indium(III) phosphide, Ge replacing In (GeIn), charge state +1 by DFT (r2SCAN) -> d(Ge–P) for the 4 closest P atoms 2.39 Å, radial force constant k_r between Ge and each of its 4 nearest P neighbours 5.5 eV/Å²